First-principles data

Compound	Symmetry	Case	Method	Remark	Result
amorphous 3:1:2 indium-gallium-zinc oxide	-	O atom (bonded to 2 In, 1 Ga and 1 Zn; 3.84 Å from the defect) at an O vacancy (charge +2; the missing O was bonded to 3 In and 1 Ga; nearest metals Ga at 2.2 Å, In at 2.3 Å, In at 2.4 Å, In at 2.5 Å and Zn at 3.2 Å)	LAK on r2SCAN geometries	such values missed their lab check; a learned potential made the glass	quadrupole coupling C_Q of ¹⁷O -2.06 MHz
reaction TiCpCl2* → TiCpCl* + Cl* on Si-terminated C54-TiSi2(111)	-	-	rev-vdW-DF2	this method puts whole depositions too far uphill	reaction energy (each species adsorbed separately) -0.07 eV
clean NiAl(110)	-	Cl atom (bonded to Al and 2 Ni of the surface) of reacted GaCl3 (split into Cl2Ga (on Al and Ni) and Cl (on Al and Ni)), surface concentration Γ = 1.08 nm⁻²	RPBE ΔSCF on r2SCAN+rVV10 geometries	its lab check passed, but had no case like this; other products may be lower	core-level Cl 2p3/2 binding energy (from the Fermi level, calibrated to one measured line) 198.93 eV
CH<sub>2</sub>NCCH* on Ru(10-11)	-	-	rev-vdW-DF2	-	shortest bond from adsorbate C to surface Ru 2.01 Å; shortest bond from adsorbate N to surface Ru 2.11 Å; longest C-H bond length within the adsorbate 1.10 Å; C-C bond length within the adsorbate 1.42 Å; C-N bond length within the adsorbate 1.40 Å
wurtzite AlN:O with 6.25% anion-site substitution and 2.08% of cation sites vacant for charge compensation	-	(0001)-oriented film, -2% biaxial strain, Al<sub>47</sub>N<sub>45</sub>O<sub>3</sub> supercell	r2SCAN+rVV10	not checked against measurements	longitudinal sound speed along c at open circuit 11.45 km/s
single Nb adatom on a free-standing pristine 1T-ZrS<sub>2</sub> monolayer	-	transition-state structure for through-plane migration across the sheet	r2SCAN+rVV10	-	deformation energy of the sheet 6.37 eV
adsorbed CH<sub>2</sub>OH on Si-terminated TaSi<sub>2</sub>(10-12)	-	-	r2SCAN+rVV10//rev-vdW-DF2	the same calculation in rev-vdW-DF2 missed its lab check	formation energy (against CH4(g), H2O(g) and H2(g)) 0.61 eV
SiMe3Cl adsorbed on fluorinated bixbyite In2O3(111), with 3.4 bridging F per nm²	-	coverage 0.56 per nm², intact	RPBE-D3//r2SCAN+rVV10	not checked against measurements; at best metastable, as a reacted form is lower in r2SCAN+rVV10	adsorption energy (negative if bound) -0.77 eV
ZrO<sub>2</sub> (polar orthorhombic, Pca2_1) co-doped with Al on 6.25% and Si on 3.12% of cation sites, with charge-compensating vacancies on 1.56% of the O sublattice	-	stress-free, Zr<sub>29</sub>Al<sub>2</sub>SiO<sub>63</sub> SQS supercell, one configuration	r2SCAN+rVV10	not checked against measurements; the polar phase is strongly distorted	Hill bulk modulus 199 GPa; Hill shear modulus 77 GPa
clean (110) surface of tungsten	-	H2O adsorbed on a full inhibitor layer of aniline (bound by aniline → C6H6N* + ½ H2; 2.0 per nm²), A = 1.48 nm² per cell	optB88-vdW//r2SCAN+rVV10	r2SCAN+rVV10 missed its lab check on layers' densities and losses; includes a rearrangement of the surface	molecular adsorption energy (negative if bound) -0.76 eV
monoclinic Ga<sub>2</sub>O<sub>3</sub>	-	O<sub>i</sub>-Al<sub>Ga</sub> associate, charge -1, spin 1/2, on the Ga site with 6 O at a mean 2.00 Å, about C1 symmetry, nucleus: Ga with 6 O at 1.93 to 2.15 Å, 2.54 Å from the atom with the most spin	DFT-HSE06	this charge is never the stable one; the isotropic part lacks core polarization	principal ⁶⁹Ga hyperfine value (smallest in size) -29.6 MHz; principal ⁶⁹Ga hyperfine value (middle in size) -30.0 MHz; principal ⁶⁹Ga hyperfine value (largest in size) -32.3 MHz
an extra Cu atom in amorphous CaMgSi2O6	-	mean over cells' lowest sites	DD-PBE0 on r2SCAN geometries	not checked against measurements; a learned potential made the glass	transition level above valence band (+2/+1) 3.47 eV; transition level above valence band (+1/-1) 5.82 eV
the aqueous reaction SiH2(NH2)(NHSiH3) + H2O → SiH2(OH)(NH2) + SiH3(NH2)	-	undissociated molecules at 1 mol/L in pure water, no explicit solvent	PBE0-D3(BJ)/SMD//B3LYP-D4	checked against only a few measurements	Gibbs energy of reaction at 25 °C -36.3 kJ/mol
gaseous TiH2F	-	name: fluorodihydridotitanium	ωB97X-D3(BJ)	-	zero-point energy 0.340 eV
polar orthorhombic ZrO<sub>2</sub>	-	F<sub>i</sub>, each chemical potential set to the energy per atom of the pure element	r2SCAN with HSE06 band edges	a lower state may be missing; not checked against measurements	formation energy with Fermi level in mid gap -1.66 eV; most stable charge with Fermi level in mid gap -1 e
zinc blende BP	-	As<sub>i</sub>, q = -1, defect density 1×10²⁰ cm⁻³, without phonon-carrier scattering	HSE06 (partly with r2SCAN force constants) + T-matrix and Boltzmann transport	the same calculation in r2SCAN missed its lab check on dopants that give free carriers; from a small supercell, whose images affect the defect strongly	reduction of the lattice thermal conductivity at 300 K 74 %; added thermal resistivity at 300 K 5.3 m K/kW
monoclinic HfO2	P21/c	Ru on Hf's site, charge +1, spin 3/2, about C1 symmetry, nucleus: O with 1 Ru at 2.06 Å and 3 Hf at 2.18 to 2.31 Å, 2.06 Å from the atom with the most spin	PBEsol on HSE06 geometries	-	isotropic ¹⁷O hyperfine coupling a -3.33 MHz; axial ¹⁷O hyperfine coupling b (A∥ = a + 2b) 2.66 MHz; quadrupole coupling eQVzz/h of ¹⁷O -3.10 MHz; net spin on the atom (in its Voronoi cell) 0.091 electrons
gaseous MoH(CO)5⁻	-	anion of: pentacarbonylhydridomolybdenum	ωB97M-V//ωB97X-D3(BJ)	-	ground-state spin multiplicity 1
gas-phase reaction MoO2Cl2(SMe2) → MoO2Cl2 + Me2S	-	-	PBE0-D3(BJ)	-	Mo-S distance to the leaving ligand in the reactant 2.644 Å; total Wiberg-Mayer bond order to the leaving ligand 0.38; relaxed force constant of the bond that breaks 65 N/m; Bader charge on the leaving ligand in the reactant 0.22 e; electronic dissociation energy to unrelaxed fragments 120 kJ/mol
the reaction CH3CH(CH)NC(CH3)O* + O* → CH3CH(C)NC(CH3)O* + OH* on Co(0001)	-	-	harmonic transition-state theory on optB88-vdW//rev-vdW-DF2	the same calculation in rev-vdW-DF2 missed its lab check on barriers	log10 of the forward rate constant in s⁻¹ (200 °C, per site at unit coverages) 1.1; log10 of the forward rate constant in s⁻¹ (300 °C, per site at unit coverages) 3.3; log10 of the forward rate constant in s⁻¹ (400 °C, per site at unit coverages) 4.8; log10 of the backward rate constant in s⁻¹ (300 °C, per site at unit coverages) 4.8
Si<sub>3</sub>H<sub>8</sub>(ads) → SiH<sub>3</sub>SiHSiH<sub>3</sub>(ads) + H(ads) on NiSi(010) (Ni/Si termination, b < a < c)	-	-	rev-vdW-DF2	further bonds break past the saddle	Si-H distance in the transition state (breaking bond) 2.22 Å; magnitude of the transition state's imaginary frequency (rigid slab) 512 cm-1; net Bader charge on the adsorbate in the transition state 0.14 e; zero-point correction to the forward barrier -0.07 eV
pristine rhodium (111) substrate	-	C atom (in C2H5Ga; bonded to 3 H and C) of reacted GaEt3 (split into C2H5Ga (on Rh) and 2 × C2H5 (on Rh)), surface concentration Γ = 1.01 nm⁻²	RPBE ΔSCF on r2SCAN+rVV10 geometries	its lab check passed, but had no case like this; other products may be lower; the hole is probably overscreened in this small cell; a charge-transfer final state, so the main line may lie higher	core-level C 1s binding energy (from the Fermi level, calibrated to one measured line) 284.89 eV
tetragonal (P42/nmc) ZrO<sub>2</sub> co-doped with 12.5 at.% Ga and 12.5 at.% Nb (cation basis)	-	stress-free, Zr<sub>24</sub>Ga<sub>4</sub>Nb<sub>4</sub>O<sub>64</sub> SQS supercell, one configuration	r2SCAN+rVV10	the tetragonal cell is distorted, and is tetragonal only on average	effective coordination number of Ga 4.5; mean bond length of Ga 1.919 Å; effective coordination number of Zr 6.3; mean bond length of Zr 2.129 Å; effective coordination number of Nb 5.4; mean bond length of Nb 1.982 Å
dissociation of adsorbed RuCl(CO)<sub>2</sub> into adsorbed RuCl(CO) and CO on the Al-terminated RuAl(100) surface	-	-	r2SCAN+rVV10//rev-vdW-DF2	this method puts whole depositions too far uphill	reaction energy (each species adsorbed separately) 1.32 eV